[r²SCAN] Au3Mg2LaCaTe2 [P4/nmm, #129]: ΔHf = -1.09 eV atom⁻¹
[rev-vdW-DF2] SiSe [Cmcm, #63]: ΔHf = 0.03 eV atom⁻¹
[r2SCAN+rVV10] Bi2Te3 [P-3m1]: ΔHf = -0.27 eV atom⁻¹; vs experiment: Bi2Te3 (R-3m): formation enthalpy = -18.75 kcal/mol (298 K, thermochemical measurement)
[r²SCAN] ZrDy14CaSe6S18 [C2, #5]: ΔHf = -2.28 eV atom⁻¹
[rev-vdW-DF2] Sr2Te5Cl2 [Cmcm, #63]: ΔHf = -1.23 eV atom⁻¹
[r²SCAN] chalcopyrite GaCuS2 [I-42d, #122]: ΔHf = -0.71 eV atom⁻¹
[rev-vdW-DF2] Ge3Sb4 [R-3m]: ΔHf = 0.12 eV atom⁻¹
[r²SCAN] Al6GaSb7 [R3m, #160]: ΔHf = -0.27 eV atom⁻¹
[r2SCAN+U] MnGa3O6 [P1]: ΔHf = -2.09 eV atom⁻¹
[r2SCAN+rVV10] Sc4As3Te [Cmmm]: ΔHf = -1.56 eV atom⁻¹
[r²SCAN] PdCr [Cmcm, #63]: ΔHf = -0.04 eV atom⁻¹
[r2SCAN+rVV10] SnGe4Se5 [R3m]: ΔHf = -0.23 eV atom⁻¹